First-principles data

formula; space group; functional; result
In1 Pt1 Th1; P-62m; r²SCAN; mean interband ε2 from 800 to 2500 nm 29
Cu2 Mn1 S3; Fdd2; r²SCAN; "field gradient Vzz (Mn) -1.11 ×10²¹ V/m²; field gradient's asymmetry (Mn) 0.80; quadrupole coupling size (Mn) 8.82 MHz; highest NQR line (Mn) 2.41 MHz"
Al1 C2 Hf4 Sb1; P-6m2; r²SCAN; "reflectance (450 nm) 43 %; reflectance (550 nm) 52 %; reflectance (633 nm) 56 %; reflectance (650 nm) 56 %"
F6 H1 Pt1; C2/m; r2SCAN+rVV10; distance to the next valence band of its spin 0.12 eV